Simulation summary

a WV2O6(001) slab in P4_2/mnm, #136 (film thickness 8.6 Å) was studied in PBEsol+DMFT, where its calculated band gap equals 0.29 eV.